DFT results

## Ta3Nb4VN8 (Cm), -2.4% biaxial strain in the (001) plane
PBEsol results
density of states within about 0.4 eV of the Fermi energy: 0.111 states/eV per atom
total energy per atom referenced to zero strain: 30.26 meV/atom
avg. in-plane stress (+ = tension): -20.27 GPa

## HfRu3AlN3 (P-6m2), on the lattice of HfTi3AlN3
optB88-vdW results
density of states within about 0.4 eV of the Fermi energy: 0.526 states/eV per atom